Relaxed structures from a DFT study of these cases, among others:
- the reaction OH(surface) + HCl(g) → Cl(surface) + H2O(g) on hydroxylated monoclinic ZrO2(-111), with 4.5 bridging OH per nm², after replacing 0.8 OH per nm² by Cl
- the reaction OH(surface) + 1/2 Cl2(g) → Cl(surface) + 1/2 O2(g) + 1/2 H2(g) on hydroxylated monoclinic ZrO2(-111), with 4.5 bridging OH per nm², after replacing 0.8 OH per nm² by Cl
- the reaction OH(surface) + HCl(g) → Cl(surface) + H2O(g) on hydroxylated monoclinic ZrO2(-111), with 4.5 bridging OH per nm², after replacing 1.5 OH per nm² by Cl
- the reaction OH(surface) + 1/2 Cl2(g) → Cl(surface) + 1/2 O2(g) + 1/2 H2(g) on hydroxylated monoclinic ZrO2(-111), with 4.5 bridging OH per nm², after replacing 1.5 OH per nm² by Cl
- the reaction OH(surface) + HCl(g) → Cl(surface) + H2O(g) on hydroxylated monoclinic ZrO2(-111), with 4.5 bridging OH per nm², after replacing 3.0 OH per nm² by Cl
- the reaction OH(surface) + 1/2 Cl2(g) → Cl(surface) + 1/2 O2(g) + 1/2 H2(g) on hydroxylated monoclinic ZrO2(-111), with 4.5 bridging OH per nm², after replacing 3.0 OH per nm² by Cl
- the reaction OH(surface) + HCl(g) → Cl(surface) + H2O(g) on hydroxylated monoclinic ZrO2(-111), with 4.5 bridging OH per nm², after replacing 4.5 OH per nm² by Cl
- the reaction OH(surface) + 1/2 Cl2(g) → Cl(surface) + 1/2 O2(g) + 1/2 H2(g) on hydroxylated monoclinic ZrO2(-111), with 4.5 bridging OH per nm², after replacing 4.5 OH per nm² by Cl

They can include metastable forms and reference structures, such as a clean host or a free molecule. Learned potentials proposed many of the starting structures, and made any amorphous part.

The surface at one coverage (ClH11O77Zr36), relaxed in r2SCAN+rVV10 with the first 45 atoms held:
125
Lattice="11.9703 0 0 -4.9808 11.1149 0 0 0 30" pbc="T T F"
H 0.136 2.003 2.001
H 6.455 5.707 2.001
H 0.808 9.414 2
H 7.439 2.711 2.131
H 1.79 6.416 2.131
H -3.862 10.115 2.135
O -0.314 2.757 2.399
O 6.005 6.461 2.4
O 0.357 10.167 2.4
O 7.946 3.331 2.665
O 2.297 7.037 2.664
O -3.355 10.739 2.665
O 10.665 0.424 3.315
O 5.014 4.129 3.315
O -0.636 7.834 3.316
O 4.149 0.677 3.63
O 8.146 0.699 3.563
Zr 9.684 2.355 3.648
O -1.501 4.382 3.631
O 2.496 4.404 3.561
Zr 4.033 6.059 3.648
O -3.155 8.109 3.562
O 4.819 8.087 3.63
Zr -1.617 9.764 3.647
Zr 3.741 2.632 4.046
Zr -1.91 6.337 4.046
Zr 4.411 10.042 4.046
Zr 6.226 0.108 4.101
Zr 0.575 3.813 4.1
Zr 6.894 7.518 4.101
O 1.751 2.014 4.175
O 8.07 5.719 4.178
O 2.42 9.424 4.178
Zr 0.501 0.4 4.405
Zr 6.821 4.106 4.405
Zr 1.17 7.811 4.405
O 5.89 2.14 4.743
O 0.24 5.845 4.743
O 6.559 9.55 4.743
O -0.659 2.231 5.026
O 5.661 5.936 5.027
O 0.01 9.641 5.027
O 8.57 3.07 5.241
O 2.919 6.775 5.241
O -2.731 10.48 5.24
O 3.796 3.014 5.991
O -1.846 6.729 5.986
O 4.468 10.439 5.978
O 6.68 0.197 6.312
O 1.038 3.896 6.325
O 7.352 7.601 6.309
O 0.246 0.32 6.548
O 6.565 4.024 6.545
O 0.908 7.723 6.543
Zr 5.56 2.037 6.845
Zr 6.225 9.44 6.837
Zr -0.089 5.734 6.854
O 4.242 0.467 7.016
O -1.404 4.172 7.001
O 4.913 7.87 6.997
Zr 0.389 9.746 7.145
Zr -0.275 2.34 7.188
Zr 6.035 6.045 7.17
Zr 8.624 3.564 7.261
Zr 2.969 7.258 7.259
Zr -2.684 10.976 7.274
O 9.75 1.731 7.439
O 4.09 5.431 7.423
O -1.551 9.147 7.444
Zr 8.422 0.165 7.574
Zr 2.772 3.859 7.599
Zr -2.874 7.571 7.569
O 1.788 1.872 7.908
O 8.1 5.59 7.884
O 2.442 9.285 7.872
O 7.308 2.004 8.105
O 1.65 5.701 8.114
O -3.999 9.398 8.084
O 4.553 2.892 8.444
O -1.116 6.602 8.447
O 5.167 10.261 8.414
O -0.2 2.899 9.197
O 6.097 6.547 9.194
O 0.474 10.29 9.172
O 9.012 3.683 9.395
O 3.341 7.365 9.392
O -2.314 11.054 9.451
O 8.104 0.055 9.68
O 2.452 3.755 9.703
O -3.195 7.492 9.679
O 0.227 0.181 10.044
Zr 7.848 5.502 10.027
Zr 2.229 9.185 10.016
Zr 1.528 1.778 10.073
O 0.921 7.621 10.23
Zr 7.799 2.102 10.324
O 6.606 3.896 10.258
Zr 2.095 5.791 10.335
Zr -3.588 9.492 10.286
Zr 5.26 10.688 10.345
Zr 4.615 3.278 10.383
Zr -1.066 7.026 10.386
Zr -0.585 10.979 10.721
O 9.845 1.526 10.793
Zr -1.33 3.588 10.779
O 0.162 5.242 10.825
O 4.188 5.233 10.797
Zr 4.963 7.251 10.784
O 6.48 8.911 10.802
O 5.89 1.501 10.862
O -1.517 9.013 10.898
O 3.389 1.738 11.067
O -2.332 5.52 11.114
O 3.992 9.178 11.114
O 0.382 2.59 11.737
O 1.094 9.973 11.746
O 6.715 6.295 11.758
O 8.688 3.171 12.024
O 2.974 6.861 12.014
H 7.22 6.892 12.32
H 1.607 10.573 12.298
H 8.238 3.917 12.437
H 2.519 7.601 12.431
H 0.325 1.947 12.453
Cl -3.217 10.703 12.563

The surface at one coverage (Cl2H10O76Zr36), relaxed in r2SCAN+rVV10 with the first 45 atoms held:
124
Lattice="11.9703 0 0 -4.9808 11.1149 0 0 0 30" pbc="T T F"
H 0.136 2.003 2.001
H 6.455 5.707 2.001
H 0.808 9.414 2
H 7.439 2.711 2.131
H 1.79 6.416 2.131
H -3.862 10.115 2.135
O -0.314 2.757 2.399
O 6.005 6.461 2.4
O 0.357 10.167 2.4
O 7.946 3.331 2.665
O 2.297 7.037 2.664
O -3.355 10.739 2.665
O 10.665 0.424 3.315
O 5.014 4.129 3.315
O -0.636 7.834 3.316
O 4.149 0.677 3.63
O 8.146 0.699 3.563
Zr 9.684 2.355 3.648
O -1.501 4.382 3.631
O 2.496 4.404 3.561
Zr 4.033 6.059 3.648
O -3.155 8.109 3.562
O 4.819 8.087 3.63
Zr -1.617 9.764 3.647
Zr 3.741 2.632 4.046
Zr -1.91 6.337 4.046
Zr 4.411 10.042 4.046
Zr 6.226 0.108 4.101
Zr 0.575 3.813 4.1
Zr 6.894 7.518 4.101
O 1.751 2.014 4.175
O 8.07 5.719 4.178
O 2.42 9.424 4.178
Zr 0.501 0.4 4.405
Zr 6.821 4.106 4.405
Zr 1.17 7.811 4.405
O 5.89 2.14 4.743
O 0.24 5.845 4.743
O 6.559 9.55 4.743
O -0.659 2.231 5.026
O 5.661 5.936 5.027
O 0.01 9.641 5.027
O 8.57 3.07 5.241
O 2.919 6.775 5.241
O -2.731 10.48 5.24
O 3.803 3.023 5.988
O -1.844 6.743 5.975
O 4.466 10.437 5.982
O 6.683 0.194 6.319
O 1.035 3.892 6.316
O 7.346 7.603 6.303
O 0.249 0.324 6.547
O 6.561 4.022 6.541
O 0.913 7.729 6.544
Zr -0.095 5.734 6.846
Zr 6.224 9.446 6.838
Zr 5.561 2.036 6.854
O 4.242 0.47 7.005
O -1.406 4.168 6.989
O 4.909 7.872 7.004
Zr 6.037 6.04 7.144
Zr -0.276 2.339 7.187
Zr 0.398 9.745 7.162
Zr 8.624 3.56 7.258
Zr 2.966 7.268 7.272
Zr -2.679 10.984 7.272
O 9.75 1.729 7.441
O 4.097 5.441 7.445
O -1.542 9.151 7.463
Zr 8.42 0.159 7.588
Zr 2.774 3.86 7.581
Zr -2.876 7.575 7.556
O 1.792 1.882 7.906
O 8.096 5.59 7.869
O 2.453 9.282 7.897
O 7.308 2.004 8.11
O 1.65 5.692 8.088
O -3.991 9.405 8.077
O 4.551 2.91 8.449
O -1.157 6.571 8.42
O 5.181 10.27 8.419
O -0.196 2.902 9.195
O 6.125 6.586 9.169
O 0.5 10.355 9.17
O 9.007 3.683 9.389
O 3.327 7.347 9.447
O -2.295 11.079 9.448
O 8.112 0.056 9.695
O 2.462 3.788 9.691
O -3.187 7.497 9.667
O 0.243 0.191 10.039
Zr 7.882 5.497 10.017
O 0.878 7.626 10.024
Zr 1.529 1.791 10.075
Zr 2.226 9.184 10.066
O 6.59 3.93 10.239
Zr 7.781 2.103 10.33
Zr 2.046 5.786 10.291
Zr -3.554 9.506 10.277
Zr 4.599 3.337 10.389
Zr -1.072 7.041 10.353
Zr 5.275 10.702 10.351
Zr 5.056 7.276 10.717
Zr -0.572 11.026 10.71
O 5.862 1.547 10.818
O 9.847 1.538 10.791
Zr -1.34 3.589 10.774
O 0.134 5.249 10.764
O 6.529 8.921 10.804
O 4.135 5.318 10.901
O -1.508 9.018 10.888
O 3.384 1.793 11.063
O -2.331 5.523 11.111
O 4.057 9.149 11.063
O 0.388 2.62 11.726
O 6.749 6.298 11.738
O 1.077 10.008 11.716
O 8.668 3.186 12.009
H 7.255 6.873 12.321
H 8.217 3.921 12.44
H 1.01 9.372 12.439
H 0.379 2.039 12.496
Cl 2.408 7.032 12.534
Cl -3.162 10.748 12.536

The surface at one coverage (Cl4H8O74Zr36), relaxed in r2SCAN+rVV10 with the first 45 atoms held:
122
Lattice="11.9703 0 0 -4.9808 11.1149 0 0 0 30" pbc="T T F"
H 0.136 2.003 2.001
H 6.455 5.707 2.001
H 0.808 9.414 2
H 7.439 2.711 2.131
H 1.79 6.416 2.131
H -3.862 10.115 2.135
O -0.314 2.757 2.399
O 6.005 6.461 2.4
O 0.357 10.167 2.4
O 7.946 3.331 2.665
O 2.297 7.037 2.664
O -3.355 10.739 2.665
O 10.665 0.424 3.315
O 5.014 4.129 3.315
O -0.636 7.834 3.316
O 4.149 0.677 3.63
O 8.146 0.699 3.563
Zr 9.684 2.355 3.648
O -1.501 4.382 3.631
O 2.496 4.404 3.561
Zr 4.033 6.059 3.648
O -3.155 8.109 3.562
O 4.819 8.087 3.63
Zr -1.617 9.764 3.647
Zr 3.741 2.632 4.046
Zr -1.91 6.337 4.046
Zr 4.411 10.042 4.046
Zr 6.226 0.108 4.101
Zr 0.575 3.813 4.1
Zr 6.894 7.518 4.101
O 1.751 2.014 4.175
O 8.07 5.719 4.178
O 2.42 9.424 4.178
Zr 0.501 0.4 4.405
Zr 6.821 4.106 4.405
Zr 1.17 7.811 4.405
O 5.89 2.14 4.743
O 0.24 5.845 4.743
O 6.559 9.55 4.743
O -0.659 2.231 5.026
O 5.661 5.936 5.027
O 0.01 9.641 5.027
O 8.57 3.07 5.241
O 2.919 6.775 5.241
O -2.731 10.48 5.24
O 3.802 3.03 5.978
O -1.852 6.729 5.976
O 4.473 10.44 5.983
O 6.681 0.188 6.313
O 1.027 3.888 6.314
O 7.347 7.603 6.308
O 0.246 0.325 6.544
O 6.562 4.023 6.541
O 0.915 7.731 6.544
Zr 5.553 2.032 6.846
Zr -0.093 5.739 6.841
Zr 6.224 9.447 6.849
O 4.241 0.464 6.997
O -1.403 4.165 7.023
O 4.91 7.879 7.003
Zr -0.279 2.336 7.177
Zr 6.045 6.04 7.16
Zr 0.397 9.745 7.171
Zr 8.616 3.568 7.265
Zr 2.97 7.275 7.271
Zr -2.677 10.969 7.26
O -1.548 9.145 7.446
O 9.752 1.74 7.455
O 4.106 5.443 7.457
Zr 8.424 0.155 7.577
Zr 2.777 3.866 7.567
Zr -2.884 7.569 7.567
O 1.785 1.875 7.896
O 8.098 5.585 7.884
O 2.462 9.288 7.894
O 7.308 1.994 8.082
O 1.66 5.697 8.075
O -3.995 9.411 8.087
O 4.508 2.875 8.422
O -1.148 6.581 8.402
O 5.204 10.311 8.435
O -0.178 2.873 9.232
O 6.142 6.641 9.171
O 0.498 10.343 9.175
O 8.981 3.675 9.434
O 3.35 7.365 9.442
O -2.306 11.073 9.433
O 8.108 0.073 9.678
O 2.464 3.784 9.675
O -3.198 7.483 9.668
Zr 1.583 1.762 10.039
O 6.536 3.923 10.023
O 0.905 7.617 10.011
O 0.254 0.218 10.144
Zr 7.857 5.494 10.063
Zr 2.219 9.19 10.071
Zr 7.718 2.084 10.275
Zr 2.078 5.793 10.28
Zr -1.053 7.036 10.331
Zr -3.554 9.488 10.298
Zr 4.588 3.345 10.359
Zr 5.264 10.756 10.376
Zr -1.315 3.636 10.721
O 0.167 5.241 10.72
Zr 5.061 7.317 10.714
Zr -0.596 11.011 10.733
O 5.83 1.547 10.782
O 6.512 8.949 10.775
O -1.47 8.991 10.79
O 9.771 1.614 10.853
O 4.138 5.314 10.886
O 3.381 1.786 11.046
O -2.285 5.506 11.054
O 4.054 9.202 11.059
O 6.722 6.319 11.711
O 1.076 10.019 11.713
Cl 0.466 2.633 12.278
Cl 8.171 3.381 12.486
H 6.707 5.744 12.484
Cl 2.479 7.07 12.5
H 1.065 9.46 12.498
Cl -2.895 10.638 12.524

The surface at one coverage (Cl6H6O72Zr36), relaxed in r2SCAN+rVV10 with the first 45 atoms held:
120
Lattice="11.9703 0 0 -4.9808 11.1149 0 0 0 30" pbc="T T F"
H 0.136 2.003 2.001
H 6.455 5.707 2.001
H 0.808 9.414 2
H 7.439 2.711 2.131
H 1.79 6.416 2.131
H -3.862 10.115 2.135
O -0.314 2.757 2.399
O 6.005 6.461 2.4
O 0.357 10.167 2.4
O 7.946 3.331 2.665
O 2.297 7.037 2.664
O -3.355 10.739 2.665
O 10.665 0.424 3.315
O 5.014 4.129 3.315
O -0.636 7.834 3.316
O 4.149 0.677 3.63
O 8.146 0.699 3.563
Zr 9.684 2.355 3.648
O -1.501 4.382 3.631
O 2.496 4.404 3.561
Zr 4.033 6.059 3.648
O -3.155 8.109 3.562
O 4.819 8.087 3.63
Zr -1.617 9.764 3.647
Zr 3.741 2.632 4.046
Zr -1.91 6.337 4.046
Zr 4.411 10.042 4.046
Zr 6.226 0.108 4.101
Zr 0.575 3.813 4.1
Zr 6.894 7.518 4.101
O 1.751 2.014 4.175
O 8.07 5.719 4.178
O 2.42 9.424 4.178
Zr 0.501 0.4 4.405
Zr 6.821 4.106 4.405
Zr 1.17 7.811 4.405
O 5.89 2.14 4.743
O 0.24 5.845 4.743
O 6.559 9.55 4.743
O -0.659 2.231 5.026
O 5.661 5.936 5.027
O 0.01 9.641 5.027
O 8.57 3.07 5.241
O 2.919 6.775 5.241
O -2.731 10.48 5.24
O 3.796 3.014 5.98
O -1.854 6.719 5.98
O 4.466 10.424 5.981
O 6.677 0.186 6.315
O 1.027 3.891 6.314
O 7.347 7.596 6.315
O 0.242 0.32 6.542
O 6.562 4.025 6.542
O 0.912 7.73 6.542
Zr 5.556 2.035 6.844
Zr -0.094 5.739 6.844
Zr 6.225 9.444 6.845
O 4.25 0.46 7.034
O -1.401 4.165 7.033
O 4.919 7.87 7.034
Zr -0.278 2.338 7.181
Zr 6.042 6.043 7.181
Zr 0.391 9.748 7.181
Zr 8.618 3.558 7.258
Zr 2.967 7.263 7.258
Zr -2.683 10.967 7.258
O 9.749 1.735 7.432
O 4.098 5.44 7.432
O -1.552 9.145 7.432
Zr 8.425 0.159 7.572
Zr 2.774 3.863 7.572
Zr -2.876 7.568 7.572
O 1.782 1.869 7.886
O 8.102 5.574 7.886
O 2.452 9.279 7.886
O 7.308 1.997 8.081
O 1.658 5.702 8.082
O -3.993 9.406 8.082
O 4.526 2.898 8.416
O -1.125 6.603 8.416
O 5.195 10.308 8.416
O -0.187 2.855 9.231
O 6.133 6.56 9.231
O 0.483 10.265 9.231
O 8.98 3.664 9.425
O 3.33 7.369 9.426
O -2.32 11.074 9.425
O 8.088 0.053 9.663
O 2.438 3.757 9.662
O -3.212 7.462 9.663
Zr 1.556 1.756 10.034
Zr 7.876 5.46 10.034
Zr 2.225 9.165 10.034
O 0.247 0.192 10.124
O 6.567 3.897 10.123
O 0.917 7.602 10.124
Zr 7.727 2.062 10.291
Zr 2.077 5.766 10.291
Zr -3.573 9.471 10.29
Zr 4.591 3.324 10.356
Zr -1.059 7.029 10.356
Zr 5.261 10.734 10.356
O 5.814 1.51 10.733
Zr -1.325 3.62 10.744
O 0.163 5.215 10.733
Zr 4.995 7.326 10.745
O 6.483 8.919 10.733
Zr -0.656 11.031 10.745
O 9.8 1.575 10.763
O 4.15 5.28 10.763
O -1.501 8.985 10.762
O 3.36 1.788 11.049
O -2.291 5.493 11.05
O 4.029 9.198 11.05
Cl 0.452 2.601 12.278
Cl 6.772 6.305 12.278
Cl 1.121 10.01 12.278
Cl 8.384 3.227 12.499
Cl 2.735 6.932 12.499
Cl -2.915 10.637 12.499
